sphalerite (ZnS), p-type transport; r²SCAN + spin-orbit coupling; maximum power factor divided by relaxation time at 300 K: 17 ×10¹⁰ W/(m K² s); maximum power factor divided by relaxation time at 600 K: 48 ×10¹⁰ W/(m K² s); maximum power factor divided by relaxation time at 900 K: 86 ×10¹⁰ W/(m K² s)
chalcopyrite ZnGeSb2 (No. 122), p-type transport; HSE06 + spin-orbit coupling; maximum power factor divided by relaxation time at 300 K: 4.2 ×10¹⁰ W/(m K² s); maximum power factor divided by relaxation time at 600 K: 16 ×10¹⁰ W/(m K² s); maximum power factor divided by relaxation time at 900 K: 33 ×10¹⁰ W/(m K² s)
monoclinic AgGa5Te8 (No. 5), free carriers (electrons); HSE06 + spin-orbit coupling; maximum power factor divided by relaxation time at 300 K: 2.8 ×10¹⁰ W/(m K² s); maximum power factor divided by relaxation time at 600 K: 9.6 ×10¹⁰ W/(m K² s); maximum power factor divided by relaxation time at 900 K: 18 ×10¹⁰ W/(m K² s)
rhombohedral SrCaS2 (No. 166), free carriers (electrons); r²SCAN + spin-orbit coupling; maximum power factor divided by relaxation time at 300 K: 11 ×10¹⁰ W/(m K² s); maximum power factor divided by relaxation time at 600 K: 29 ×10¹⁰ W/(m K² s); maximum power factor divided by relaxation time at 900 K: 53 ×10¹⁰ W/(m K² s)
LiBa2B5O10 (P21/m), electrons; HSE06 + spin-orbit coupling; maximum power factor divided by relaxation time at 300 K: 3.5 ×10¹⁰ W/(m K² s); maximum power factor divided by relaxation time at 600 K: 9.7 ×10¹⁰ W/(m K² s); maximum power factor divided by relaxation time at 900 K: 17 ×10¹⁰ W/(m K² s)
K2PdC2 (P-3m1), electrons; r²SCAN + spin-orbit coupling; maximum power factor divided by relaxation time at 300 K: 10 ×10¹⁰ W/(m K² s); maximum power factor divided by relaxation time at 600 K: 28 ×10¹⁰ W/(m K² s); maximum power factor divided by relaxation time at 900 K: 46 ×10¹⁰ W/(m K² s)
CaCuScTe2Se (Cmcm), electrons; HSE06 + spin-orbit coupling; maximum power factor divided by relaxation time at 300 K: 3.4 ×10¹⁰ W/(m K² s); maximum power factor divided by relaxation time at 600 K: 11 ×10¹⁰ W/(m K² s); maximum power factor divided by relaxation time at 900 K: 20 ×10¹⁰ W/(m K² s)
cubic VFeRuAl (No. 216), free carriers (electrons); HSE06 + spin-orbit coupling; maximum power factor divided by relaxation time at 300 K: 7.3 ×10¹⁰ W/(m K² s); maximum power factor divided by relaxation time at 600 K: 20 ×10¹⁰ W/(m K² s); maximum power factor divided by relaxation time at 900 K: 34 ×10¹⁰ W/(m K² s)